Computed values

The reaction C5H7O2* + NH3 → Hacac + NH2* at a full inhibitor layer of acetylacetone (enol) (bound by Hacac → C5H7O2* + ½ H2; 2.5 per nm²) on bare Ru(0001) (1.57 nm² cell, gas at 10 Pa) was studied in transition-state theory on r2SCAN+rVV10 (remark: this method missed its lab check on layers' densities and losses), where its k_B T² d ln k_des/dT for the gaseous product at 250 °C equals 1.22 eV, its base-10 logarithm of the Arrhenius A factor for release of the gaseous product from the surface, in s⁻¹, at 250 °C equals 19.9 and its log10(k_des/s⁻¹) of the gaseous product at 250 °C equals 8.2. The reaction O-H* + Ru(EtCp)2 → O-Ru(EtCp)* + EtCpH (Ru(EtCp)2 = bis(ethylcyclopentadienyl)ruthenium) at a full inhibitor layer of (dimethylamino)dimethyl(3,3,3-trifluoropropyl)silane (bound by SiMe2(C2H4CF3)(NMe2) + H* → SiC5H10F3* + C2H7N; 0.7 per nm²) on methylated amorphous SiO2 with 2.8 Si-CH3/nm² and 1.4 OH/nm² (model of SiOCH) (1.45 nm² periodic slab, gas held at 10 Pa) was studied in transition-state theory on rev-vdW-DF2//r2SCAN+rVV10 (remark: not checked against measurements; includes a rearrangement of the surface; one patch of a glass that a learned potential made; the slab may have a lower form; with estimated vibrations), where its k_B T² d ln k_des/dT for the gaseous product at 250 °C equals 1.34 eV and its log10(k_des/s⁻¹) of the gaseous product at 250 °C equals 6.3. The reaction N-H* + Ru(acac)3 → N-Ru(acac)2* + Hacac (Ru(acac)3 = tris(acetylacetonato)ruthenium) on non-crystalline Si3N4 with 4.3 surface NH2 and 4.3 surface NH per square nanometer (2.33 nm² periodic slab, gas held at 10 Pa) was studied in transition-state theory on r2SCAN+rVV10 (remark: not checked against measurements; its edge-sharing tetrahedra may be unusually reactive; one patch of a glass that a learned potential made; the slab has a lower form), where its k_B T² d ln k_des/dT for the gaseous product at 250 °C equals 0.79 eV, its base-10 logarithm of the Arrhenius A factor for release of the gaseous product from the surface, in s⁻¹, at 250 °C equals 19.2 and its log10(k_des/s⁻¹) of the gaseous product at 250 °C equals 11.5. Within transition-state theory on optB88-vdW//r2SCAN+rVV10, the reaction C6H6N* + H2O → aniline + OH* at a full inhibitor layer of aniline (bound by aniline → C6H6N* + ½ H2; 2.0 per nm²) on pristine W(110) (1.48 nm² periodic slab, gas held at 10 Pa) (remark: r2SCAN+rVV10 missed its lab check on layers' densities and losses) is found to have a k_B T² d ln k_des/dT for the gaseous product at 250 °C of 2.23 eV and a log10(k_des/s⁻¹) of the gaseous product at 250 °C of -1.4. Within transition-state theory on HSE06-D3(BJ)//r2SCAN+rVV10, the reaction O-H* + MoO2Cl2 → O-MoO2Cl* + HCl at a full inhibitor layer of aniline (bound by aniline + OH* → C6H6N* + H2O; 2.7 per nm²), less one molecule per cell, on amorphous MoO3 with 4.1 OH per nm² (a model of molybdenum's native oxide) (1.46 nm² cell, gas at 10 Pa) (remark: not checked against measurements; a structure isn't fully relaxed; one patch of a glass that a learned potential made; with estimated vibrations) is found to have a k_B T² d ln k_des/dT for the gaseous product at 400 °C of 0.41 eV and a log10(k_des/s⁻¹) of the gaseous product at 400 °C of 12.9. The reaction C4H9S* + H2 → BuSH + H* at a full inhibitor layer of butanethiol (bound by BuSH → C4H9S* + ½ H2; 5.6 per nm²) on bare TiN(100) surface (1.78 nm² periodic slab, gas held at 10 Pa) was studied in transition-state theory on optB88-vdW//r2SCAN+rVV10 (remark: r2SCAN+rVV10 missed its lab check on layers' densities and losses; with estimated vibrations), where its k_B T² d ln k_des/dT for the gaseous product at 250 °C equals 0.89 eV and its log10(k_des/s⁻¹) of the gaseous product at 250 °C equals 10.3. Within transition-state theory on HSE06-D3(BJ)//r2SCAN+rVV10, the reaction O-H* + SiMe2(NMe2)2 → O-SiMe2(NMe2)* + HNMe2 (SiMe2(NMe2)2 = bis(dimethylamino)dimethylsilane) on amorphous HfO2 with 6.7 OH/nm² (1.19 nm² periodic slab, gas held at 10 Pa) (remark: not checked against measurements; one patch of a glass that a learned potential made; other bonds change too) is found to have a k_B T² d ln k_des/dT for the gaseous product at 250 °C of 0.50 eV and a log10(k_des/s⁻¹) of the gaseous product at 250 °C of 11.8. Within transition-state theory on HSE06-D3(BJ)//r2SCAN+rVV10, the reaction O-H* + HfCp2Me2 → O-Hf(C5H5)2Me* + CH4 (HfCp2Me2 = bis(cyclopentadienyl)dimethylhafnium) on amorphous TiO2 with 4.1 OH per nm² (1.46 nm² cell, gas at 10 Pa) (remark: not checked against measurements; one patch of a glass that a learned potential made) is found to have a k_B T² d ln k_des/dT for the gaseous product at 250 °C of 0.20 eV and a log10(k_des/s⁻¹) of the gaseous product at 250 °C of 11.0. Within transition-state theory on HSE06-D3(BJ)//r2SCAN+rVV10, the reaction [C4H10O3P]H* + Ru(EtCp)2 → [C4H10O3P]Ru(EtCp)* + EtCpH (Ru(EtCp)2 = bis(ethylcyclopentadienyl)ruthenium) at a full inhibitor layer of butylphosphonic acid (bound by BuPO3H2 + OH* → PC4H10O3* + H2O; 4.5 per nm²), less one molecule per cell, on hydroxylated monoclinic ZrO2(-111), with 4.5 bridging OH per nm² (1.33 nm² cell, gas at 10 Pa) (remark: not checked against measurements; the reference layer relaxed to a lower form; with estimated vibrations) is found to have a k_B T² d ln k_des/dT for the gaseous product at 250 °C of 0.91 eV and a log10(k_des/s⁻¹) of the gaseous product at 250 °C of 7.6. Within transition-state theory on rev-vdW-DF2//r2SCAN+rVV10, the reaction O-H* + MoCl5 → O-MoCl4* + HCl at a full inhibitor layer of bis(dimethylamino)dimethylsilane (bound by SiMe2(NMe2)2 + H* → SiC4H12N* + C2H7N; 1.4 per nm²) on Cu2O(100) with 5.6 bridging OH per nm² (a model of copper's native oxide) (1.43 nm² cell, gas at 10 Pa) (remark: not checked against measurements; with estimated vibrations) is found to have a k_B T² d ln k_des/dT for the gaseous product at 400 °C of 0.34 eV and a log10(k_des/s⁻¹) of the gaseous product at 400 °C of 12.9. The reaction O-H* + MoO2Cl2 → O-MoO2Cl* + HCl on a-WO3 with 4.1 OH/nm² (W native oxide model) (1.46 nm² periodic slab, gas held at 10 Pa) was studied in transition-state theory on optB88-vdW//r2SCAN+rVV10 (remark: not checked against measurements; one patch of a glass that a learned potential made; other bonds change too), where its k_B T² d ln k_des/dT for the gaseous product at 250 °C equals 0.36 eV and its log10(k_des/s⁻¹) of the gaseous product at 250 °C equals 12.4. The reaction O-H* + Mo(NtBu)2(NMe2)2 → O-Mo(NtBu)2(NMe2)* + HNMe2 (Mo(NtBu)2(NMe2)2 = bis(tert-butylimido)bis(dimethylamido)molybdenum) on amorphous Ta2O5 with 4.7 OH/nm² (1.27 nm² periodic slab, gas held at 10 Pa) was studied in transition-state theory on HSE06-D3(BJ)//r2SCAN+rVV10 (remark: not checked against measurements; a lower, reacted state exists; an upper limit; one patch of a glass that a learned potential made; the slab has a lower form), where its k_B T² d ln k_des/dT for the gaseous product at 250 °C equals 0.80 eV and its log10(k_des/s⁻¹) of the gaseous product at 250 °C equals 10.6. Within transition-state theory on r2SCAN+rVV10, the reaction O-H* + HfCpCl3 → O-Hf(C5H5)Cl2* + HCl (HfCpCl3 = trichloro(cyclopentadienyl)hafnium) on amorphous Al2O3 with 7.2 OH/nm² (1.11 nm² periodic slab, gas held at 10 Pa) (remark: not checked against measurements; one patch of a glass that a learned potential made; other bonds change too; the slab has a lower form; with estimated vibrations) is found to have a k_B T² d ln k_des/dT for the gaseous product at 250 °C of 0.52 eV, a base-10 logarithm of the Arrhenius A factor for release of the gaseous product from the surface, in s⁻¹, at 250 °C of 15.3 and a log10(k_des/s⁻¹) of the gaseous product at 250 °C of 10.3. Within transition-state theory on rev-vdW-DF2//r2SCAN+rVV10, the reaction Ru(EtCp)2 → C14H17Ru* + H* (by C-H scission, and then H2O leaves to the gas, taking the surface's OH with it; Ru(EtCp)2 = bis(ethylcyclopentadienyl)ruthenium) on wurtzite CoO(0001) with 5.7 bridging OH per nm² (a model of cobalt's native oxide) (1.40 nm² cell, gas at 10 Pa) (remark: not checked against measurements; other bonds change too; this method nearly closes the oxide's gap) is found to have a k_B T² d ln k_des/dT for the gaseous product at 250 °C of 1.02 eV and a log10(k_des/s⁻¹) of the gaseous product at 250 °C of 7.6. The reaction C4H10O3P* + H2 → BuPO3H2 + H* at a full inhibitor layer of butylphosphonic acid (bound by BuPO3H2 → PC4H10O3* + ½ H2; 5.4 per nm²) on pristine Cu(111) (1.48 nm² periodic slab, gas held at 10 Pa) was studied in transition-state theory on r2SCAN+rVV10 (remark: this method missed its lab check on layers' densities and losses), where its k_B T² d ln k_des/dT for the gaseous product at 250 °C equals 1.87 eV, its base-10 logarithm of the Arrhenius A factor for release of the gaseous product from the surface, in s⁻¹, at 250 °C equals 21.3 and its log10(k_des/s⁻¹) of the gaseous product at 250 °C equals 3.2. Within transition-state theory on ωB97M-V//r2SCAN+rVV10, the reaction Si-H* + RuCpEt(CO)2 → Si-RuEt(CO)2* + CpH (RuCpEt(CO)2 = dicarbonyl(cyclopentadienyl)(ethyl)ruthenium) on Si(100)-(2×1), with one H on each dimer atom (1.18 nm² cell, gas at 10 Pa) (remark: not checked against measurements) is found to have a k_B T² d ln k_des/dT for the gaseous product at 250 °C of 0.75 eV and a log10(k_des/s⁻¹) of the gaseous product at 250 °C of 10.5.